a-InGaZnO₄ (cooling rate 270 K/ps), Zn atom (bonded to 4 O; 3.41 Å from the defect) at interstitial H (charge +1; as a hydroxyl; nearest metals Ga at 2.4 Å, Zn at 2.5 Å, Zn at 2.6 Å, In at 2.9 Å and Zn at 2.9 Å)
functional: LAK on r2SCAN geometries
remark: such values missed their lab check; a learned potential made the glass; includes a lasting rearrangement of the glass
⁶⁷Zn quadrupole coupling C_Q (eQV_zz/h): -14.3 MHz

cubic Mo (space group #229), free-standing (100) nanofilm (thickness 1.1 nm), slab of 7 atomic layers, ordered N adlayer (10.1 atoms/nm²) on the top surface
functional: RPBE on rescaled r2SCAN geometries
N(EF) per atom of the conductor: 0.912 states/(eV atom)

N-for-O substitution in amorphous Ga-Zn oxide with 1 Ga to every 5 Zn, at an O site with original Zn–O bond lengths of 1.85, 1.94, 2.02 and 2.44 Å
functional: DD-PBE0
remark: a learned potential made the glass; not checked against measurements, and a related check on crystals missed; one site in one model; includes a lasting rearrangement of the glass
trap depth Ec − Et (-/+): 1.33 eV
trap level Et − Ev (-/+): 2.28 eV

wurtzite AlN with Li on 4.17% of the cation sites and V on 4.17% of the cation sites, stress-free, one quasi-random Al44Li2V2N48 cell
functional: r2SCAN+rVV10
basal-plane static dielectric constant at fixed strain: 8.57
static dielectric tensor component ε33 at fixed strain: 10.58

gaseous Al2Me6, name: trimethylaluminium dimer
functional: ωB97X-D3(BJ)
Hirshfeld (stockholder) charge of each Al atom: 0.44 e
least positive methyl ligand charge (Hirshfeld): -0.20 e
maximum Hirshfeld charge on a single methyl ligand: -0.04 e

gas-phase dissociative ionization e⁻ + Ru(dmae)2 → Ru(dmae) + dmae⁺ (rearranged) + 2 e⁻, dmae: 2-dimethylaminoethoxo
functional: r2SCAN-D4//ωB97X-D3(BJ)
remark: not checked against measurements; a ground state's spin is unsure
reaction threshold energy from thermochemistry at 0 K: 10.12 eV

SiO₂ (amorphous, OH surface density 4.1/nm²), etch step (*O)3SiF + CHF3(g) → (*O)2SiF2 + *OCHF2 (CHF3 breaking the Si-O back bond), at the Si atom initially bonded to one F (1.58 Å) and three O (1.60, 1.61, 1.63 Å), 1.63 Å bond cleaved, 1.45 nm² surface cell
functional: r2SCAN+rVV10
remark: one patch of a glass that a learned potential made; one site of one small amorphous model; the reference surface relaxed to a lower form; the surface is metastable, as it has a lower form
change in zero-point energy upon adsorption, before reaction: 0.02 eV
vibrational zero-point correction to the product energy with respect to the infinitely separated reactants: 0.02 eV

elementary step TiBr₂* + * → TiBr* + Br* on Al₃Ti(110) with Al termination
functional: r2SCAN+rVV10//rev-vdW-DF2
remark: this method puts whole depositions too far uphill; the program warned about an electronic state
reaction energy with each species adsorbed separately: 0.54 eV